Calculated properties

We ran r²SCAN+D3(BJ)-ATM on monoclinic W2MoSi4Ge2 (C2) and found that its energy of mixing from W2MoSi6 and W2MoGe6 in the C222 structure is 30.88 meV/atom. We ran PBEsol on W2MoSiGe5 (C2) and found that its energy of mixing from W2MoSi6 and W2MoGe6 in the C222 structure is 16.66 meV/atom.